Calculations on Ru5Rh (P-6m2) with SevenNet-0 (machine-learned potential) yield a V/N of 14.0 Å3/atom.